Ra2RuH6 [Fm-3m] by HSE06 -> calculated minimum direct band gap 3.40 eV
Cd2PCl [I-42d, #122] by HSE06 -> calculated minimum direct band gap 2.04 eV, calculated band gap with SOC 1.95 eV